When Ge substituting for Sb in In2AlAs2Sb (space group P3m1) (1 in 4) is calculated with LDA (remark: doubtful), the net spin magnetization integrated over the cell is 0.001 μB and the maximum spin magnetic moment on a single atom is 0.000 μB.
We ran r2SCAN+rVV10 on the point defect Bi_Mo (site 1 of 4) in ordered MoS0.25Se0.25Te1.5 (space group Pm) (1-in-8 replacement) (remark: doubtful) and found that its net spin magnetization integrated over the cell is 0.114 μB and its maximum spin magnetic moment on a single atom is 0.083 μB.
We ran PBE on the point defect Li_Cu^{0} in Li2CuO2 (space group Immm) (supercell size: 25 atoms) and found that its net spin magnetization integrated over the cell is 2.981 μB and its maximum spin magnetic moment on a single atom is 0.466 μB.
We ran PBE on N substituting for O (site 2 of 2) in SiO2 (space group P6322) (1 in 24) and found that its net spin magnetization integrated over the cell is 1 μB and its maximum spin magnetic moment on a single atom is 0.475 μB.
We ran PBEsol on the point defect V_Ga^{0} (site 1 of 2) in ordered In0.4Ga0.4Al0.2P (space group Cm) (supercell size: 30 atoms) and found that its net spin magnetization integrated over the cell is 1.012 μB and its maximum spin magnetic moment on a single atom is 0.115 μB.
We ran r²SCAN on the point defect P_Si (site 5 of 5) in Ge7Si5 (space group P3m1) (dopant: P, 5%) (remark: doubtful: the moment doesn't fit the electron count, so bands are partly filled on this k-mesh) and found that its net spin magnetization integrated over the cell is 0.558 μB and its maximum spin magnetic moment on a single atom is 0.043 μB.
When a neutral Ge vacancy in Ge2CO2 (space group I-4m2) (25-atom cell) is calculated with PBE+D3(BJ), the net spin magnetization integrated over the cell is 2 μB and the maximum spin magnetic moment on a single atom is 0.582 μB.
When a neutral N vacancy (site 1 of 4) in GeSi2N4 (space group P21/m) (28-atom cell) is calculated with PBE, the net spin magnetization integrated over the cell is 0.961 μB and the maximum spin magnetic moment on a single atom is 0.399 μB.
When the point defect C_N (site 1 of 6) in GaAl5N6 (space group Cm) (dopant: C, 5.56%) is calculated with PBE, the net spin magnetization integrated over the cell is 1 μB and the maximum spin magnetic moment on a single atom is 0.280 μB.
We ran LDA on the point defect Zr_Hf in ordered MnHf0.5Ti0.5O3 (space group R3) (1-in-4 replacement) and found that its net spin magnetization integrated over the cell is 0.005 μB and its maximum spin magnetic moment on a single atom is 4.029 μB.
When the point defect Mn_Li in LiHS (space group Pmc2_1) (dopant: Mn, 25%) is calculated with LDA, the net spin magnetization integrated over the cell is 4 μB and the maximum spin magnetic moment on a single atom is 3.592 μB.
When the point defect Ga_Si in 3C-SiC (space group F-43m) (1-in-16 replacement) is calculated with WC (remark: doubtful), the net spin magnetization integrated over the cell is 0.000 μB and the maximum spin magnetic moment on a single atom is 0.000 μB.
When the point defect P_S^{0} in Li3PS4 (space group I-42m) (supercell size: 32 atoms) is calculated with AM05, the net spin magnetization integrated over the cell is 0.998 μB and the maximum spin magnetic moment on a single atom is 0.307 μB.
When Ba substituting for La in Mg2LaTaO6 (space group R-3) (1 in 4) is calculated with PBEsol, the net spin magnetization integrated over the cell is 0.998 μB and the maximum spin magnetic moment on a single atom is 0.078 μB.
We ran PBE on the point defect V_N^{0} in w-BN (biaxially strained by +1.5% in the (0001) plane, cell of 36 atoms) and found that its net spin magnetization integrated over the cell is 1 μB and its maximum spin magnetic moment on a single atom is 0.052 μB.
We ran PBEsol on the point defect V_Zr^{0} in ZrRuO4 (space group Cmmm) (supercell size: 24 atoms) (remark: doubtful) and found that its net spin magnetization integrated over the cell is 0.344 μB and its maximum spin magnetic moment on a single atom is 1.178 μB.
When the point defect Ga_Sb^{0} (site 5 of 5) in ordered In0.2Ga0.8Sb (space group Cm) (supercell size: 30 atoms) is calculated with r²SCAN (remark: doubtful: the moment doesn't fit the electron count, so bands are partly filled on this k-mesh), the net spin magnetization integrated over the cell is 0.500 μB and the maximum spin magnetic moment on a single atom is 0.050 μB.
When the point defect V_Ga^{0} (site 1 of 3) in In3Ga3As5Sb (space group P3m1) (supercell size: 36 atoms) is calculated with r2SCAN+D4 (remark: doubtful: the moment doesn't fit the electron count, so bands are partly filled on this k-mesh), the net spin magnetization integrated over the cell is 0.778 μB and the maximum spin magnetic moment on a single atom is 0.129 μB.
We ran SCAN on the point defect Cl_O (4-fold site) in Be4TeO7 (space group F-43m) (1-in-28 replacement) (remark: doubtful) and found that its net spin magnetization integrated over the cell is 0.405 μB and its maximum spin magnetic moment on a single atom is 0.030 μB.
When the point defect Mo_Ta (site 1 of 2) in ordered Na0.5Li0.5TaO3 (space group R3) (1-in-8 replacement) is calculated with PBEsol (remark: doubtful), the net spin magnetization integrated over the cell is 0.332 μB and the maximum spin magnetic moment on a single atom is 0.219 μB.
We ran HSE06 on the point defect P_O (next to 1 Zr) in ordered PbZr0.5Ti0.5O3 (space group P4mm) (dopant: P, 16.7%) (remark: doubtful) and found that its net spin magnetization integrated over the cell is 0.997 μB.
We ran PBE on S substituting for Cl (13-fold site) in BaCaF2Cl2 (space group P4mm) (25% S) and found that its net spin magnetization integrated over the cell is 1 μB and its maximum spin magnetic moment on a single atom is 0.374 μB.
We ran r²SCAN on the point defect Ru_Nb in R-Nb2O5 (dopant: Ru, 12.5%) and found that its net spin magnetization integrated over the cell is 3 μB and its maximum spin magnetic moment on a single atom is 1.825 μB.
We ran PBEsol on the point defect N_Si in Si3C5 (space group P-43m) (1-in-12 replacement) (remark: doubtful) and found that its net spin magnetization integrated over the cell is 0.184 μB and its maximum spin magnetic moment on a single atom is 0.012 μB.